* unsupported 6-cation-layer HfO2 (101) slab cleaved from the tetragonal P42/nmc phase, indexed on a 3.6 × 3.6 × 5.2 Å cell, bare, doped with 1 N for O and 1 F for O per 45 Å² cell, dopants in the middle layers: r²SCAN+rVV10 (remark: not checked against measurements; the doped film is only metastable; the k-mesh can miss a band edge) IP (surface with the higher vacuum level) 7.13 eV, E_vac − E_VBM at the surface with the lower E_vac 7.03 eV, electron affinity (E_vac − EC), higher-E_vac face 2.44 eV, electron affinity (E_vac − EC), lower-E_vac surface 2.34 eV, calculated VBM–CBM gap (counting any surface states) 4.7 eV
* a free-standing (111) film of 5 cation layers cut from polar orthorhombic (Pca21) Hf0.5Zr0.5O2, polar axis c, Hf and Zr in alternate planes, with 1 HCl taken up on each face per 45 Å² cell: one-shot HSE06 on r²SCAN+rVV10 orbitals and geometries (remark: not checked against measurements; sensitive to the arrangement of H; the k-mesh can miss a band edge) ionization energy at the positive polar face 6.94 eV, ionization energy (IE) at the face with negative polarization charge 8.54 eV, electron affinity (positive polarization face) 2.82 eV, Eea (negatively polarised face) 4.42 eV, calculated VBM–CBM gap (counting any surface states) 4.1 eV